First-principles data

Compound  Case  Method  Remark  Result
Y-substituted polar orthorhombic HfO2 with Y on 18.8% of cation sites and 4.69% of the O sites vacant to compensate it  fully relaxed, one Hf26Y6O61 special quasirandom structure (SQS), single-domain, x_1 along the long axis and x_3 along P, with P referenced to fluorite  DFT-r2SCAN  not checked against measurements; the polar phase is strongly distorted  piezoelectric strain coefficient d33 -0.4 pm/V; piezoelectric strain coefficient d31 0.8 pm/V; piezoelectric strain coefficient d32 -0.6 pm/V; piezoelectric strain coefficient d15 3.7 pm/V; piezoelectric strain coefficient d24 8.8 pm/V; d33,f of a substrate-clamped film along the c axis -0.29 pm/V
wurtzite AlN alloyed with Sr and Zr at 8.33% and 8.33% of the cation sites, respectively  zero external stress, random alloy modelled by one Al40Sr4Zr4N48 SQS, no domain walls  DFT-PBEsol  the same calculation in r2SCAN+rVV10 missed its lab check  piezoelectric strain coefficient d33 9.0 pm/V; piezoelectric strain coefficient d31 -3.8 pm/V; piezoelectric strain coefficient d15 -4.8 pm/V; d33,f of a substrate-clamped film along the c axis 5.87 pm/V